Computed values

compound & symmetry & measured & theory & remark & result \\
\hline
Cs2Rb2ZnAs2 & R-3m & - & r2SCAN+rVV10 & - & calculated minimum vertical gap between the valence and conduction bands 1.13 eV \\
NaCaI$_3$ (sodium calcium iodide) & P-6c2 & - & r2SCAN+rVV10 & - & calculated minimum vertical gap between the valence and conduction bands 3.90 eV; calculated band gap with SOC 3.46 eV \\
C$_{10}$H$_7$Br$_3$N$_2$O & P-1 & - & HSE06 & - & calculated minimum vertical gap between the valence and conduction bands 3.12 eV; calculated band gap with SOC 3.12 eV \\
Cs$_3$K$_2$CuP$_2$ (cesium potassium copper phosphide) & R-3m & - & HSE06 & - & calculated minimum vertical gap between the valence and conduction bands 2.12 eV; calculated band gap with SOC 2.08 eV \\
lithium cyanide & Pnma & - & r2SCAN & - & calculated minimum vertical gap between the valence and conduction bands 6.12 eV \\
K2NaRuF6 & P21/c & - & r2SCAN & - & calculated minimum vertical gap between the valence and conduction bands 0.86 eV \\
CuV4O11 & Cm & - & HSE06 & - & calculated minimum vertical gap between the valence and conduction bands 2.78 eV \\
IrF6 & Pnma & - & HSE06 & - & calculated minimum vertical gap between the valence and conduction bands 2.98 eV \\
Cl5 F1 K2 Re1 & I4mm & - & r2SCAN+rVV10 & - & calculated minimum vertical gap between the valence and conduction bands 1.77 eV; calculated band gap with SOC 1.65 eV \\
SrLaRhO$_4$ (strontium lanthanum rhodium oxide) & I4mm & - & HSE06 & - & calculated minimum vertical gap between the valence and conduction bands 2.60 eV; calculated band gap with SOC 1.51 eV; calculated min. direct gap (incl. SOC) 2.56 eV \\
LiCuUS$_3$ (lithium copper uranium sulfide) & Cmcm & - & r2SCAN & - & calculated minimum vertical gap between the valence and conduction bands 0.52 eV; calculated band gap with SOC 0.00 eV \\
As2 K2 O9 U1 & Pmmn & - & HSE06 & - & calculated minimum vertical gap between the valence and conduction bands 4.71 eV; calculated band gap with SOC 4.44 eV; calculated min. direct gap (incl. SOC) 4.44 eV \\
stannous bromide & Pnma & band gap 3.4 eV & HSE06 & - & calculated minimum vertical gap between the valence and conduction bands 3.16 eV; calculated band gap with SOC 3.06 eV; calculated min. direct gap (incl. SOC) 3.07 eV \\
Sc2WH6 & Fm-3m & - & HSE06 & - & calculated minimum vertical gap between the valence and conduction bands 1.58 eV; calculated band gap with SOC 1.48 eV; calculated min. direct gap (incl. SOC) 1.48 eV \\
iron(III) vanadate & Cmcm & FeVO4 (P-1): optical gap 2.1 eV & HSE06 & - & calculated minimum vertical gap between the valence and conduction bands 3.36 eV \\
Br6 Ca1 Ge1 Rb2 & Fm-3m & - & r2SCAN+rVV10 & - & calculated minimum vertical gap between the valence and conduction bands 3.54 eV \\
rozenite (FeSO$_4$·4H$_2$O) & - & - & r2SCAN+U+rVV10 & - & calculated minimum vertical gap between the valence and conduction bands 3.63 eV \\
Tl$_2$PmDyS$_4$ (thallium promethium dysprosium sulfide) & P2/m & - & HSE06 & 4f levels left out & calculated minimum vertical gap between the valence and conduction bands 2.26 eV; calculated band gap with SOC 2.04 eV; calculated min. direct gap (incl. SOC) 2.24 eV \\
LiInSnO4 & Imma & - & HSE06 & - & calculated minimum vertical gap between the valence and conduction bands 3.89 eV; calculated band gap with SOC 3.87 eV; calculated min. direct gap (incl. SOC) 3.89 eV \\
huntite-type lanthanum iron borate & - & - & GW (G₀W₀@r2SCAN) & - & calculated minimum vertical gap between the valence and conduction bands 3.76 eV; calculated band gap with SOC 3.74 eV; renormalisation factor Z at the valence-band maximum 0.71; quasi-particle pole strength at the conduction band bottom 0.64 \\
Ba2CaSn2 & C2/m & - & HSE06 & - & calculated minimum vertical gap between the valence and conduction bands 0.21 eV; calculated band gap with SOC 0.09 eV; calculated min. direct gap (incl. SOC) 0.22 eV \\
NdNiB5O10 & P21/c & - & HSE06 & 4f levels left out & calculated minimum vertical gap between the valence and conduction bands 5.33 eV \\
NaAgPuSe$_3$ (sodium silver plutonium selenide) & Cmcm & - & HSE06 & - & calculated minimum vertical gap between the valence and conduction bands 1.04 eV \\
La2Cl3 & C2/m & - & HSE06 & - & calculated minimum vertical gap between the valence and conduction bands 0.93 eV; calculated band gap with SOC 0.80 eV \\
Mn$_2$PuO$_6$ (manganese plutonium oxide) & Pnnm & - & HSE06 & - & calculated minimum vertical gap between the valence and conduction bands 1.27 eV \\
Cs1 H4 N2 Rb1 & Pm & - & HSE06 & - & calculated minimum vertical gap between the valence and conduction bands 3.43 eV; calculated band gap with SOC 3.41 eV \\
NiZrF$_6$ (nickel zirconium fluoride) & R-3 & - & HSE06 & - & calculated minimum vertical gap between the valence and conduction bands 6.50 eV \\
Cr1 F4 H4 N1 & P4$_2$/mbc & - & r2SCAN+U+rVV10 & - & calculated minimum vertical gap between the valence and conduction bands 3.34 eV \\
C$_{18}$H$_{18}$N$_2$S$_2$ & Cc & - & HSE06 & - & calculated minimum vertical gap between the valence and conduction bands 3.74 eV; calculated band gap with SOC 3.74 eV \\
LiCa$_2$Fe$_2$N$_3$ (lithium calcium iron nitride) & C2/c & - & HSE06 & - & calculated minimum vertical gap between the valence and conduction bands 1.66 eV \\
C$_{10}$H$_{10}$N$_2$O$_2$S & Cc & - & HSE06 & - & calculated minimum vertical gap between the valence and conduction bands 4.31 eV; calculated band gap with SOC 4.31 eV \\
Ba1 Ge1 K2 Se4 & I-42m & - & HSE06 & - & calculated minimum vertical gap between the valence and conduction bands 2.69 eV; calculated band gap with SOC 2.67 eV \\